Computed values

We ran r2SCAN+rVV10 on AlEt3 adsorbed on α-cristobalite SiO2(101) with 4.9 Si-CH3 per nm² (undissociated, 0.61 molecules/nm²) and found that its substrate deformation energy E_def,sub is 0.03 eV, its deformation energy of the adsorbate is 0.03 eV, its interaction energy (E_int) of the distorted fragments, adsorbate and surface is -0.65 eV and its E_ads,nl (nonlocal dispersion part of the adsorption energy) is -0.38 eV.

When an O atom (bonded to H and C, and to 2 Hf of the surface; donating an H bond to O) of intact adsorbed MeOH on bare monoclinic-phase HfO2 (001) substrate (coverage 0.95 × 10¹⁴ cm⁻²) is calculated with HSE06 ΔSCF on r2SCAN+rVV10 geometries (remark: its lab check passed, but had no case like this; the surface is metastable, as it has a lower form; at best metastable, as a reacted form is lower), the binding energy Eb of the oxygen 1s level with respect to the vacuum level of the surface without adsorbates (calibrated to one measured line) is 539.41 eV and the oxygen 1s core-electron binding energy shift (ΔCEBE) from the same level in the substrate is 3.36 eV.